Computed values

When KInGe in P-6m2 is calculated with HSE (remark: doubtful: it includes the strain energy of another functional's geometry), the ΔH_f is -0.15 eV/atom.
We ran GGA-PBEsol on monoclinic Ra2Mg4Se3S3 in C2 and found that its conduction-band effective mass is 0.40 m0.
When orthorhombic InGa3Sb3As in Pmm2 (+1.5% strain along [100], no Poisson relaxation) is calculated with r²SCAN, the lowest q = 0 optical phonon frequency ν_opt (minus sign if imaginary) is 44.75 cm⁻¹.
When hexagonal LuZr3 in P-6m2 is calculated with LDA, the calculated E_gap is 0.00 eV.